compound	space group	theory	shear modulus μ [GPa]	E [GPa]
LiAgTe6	P1, #1	r²SCAN+rVV10	15	37
chalcopyrite BeSnP2	-	r²SCAN+rVV10	55	135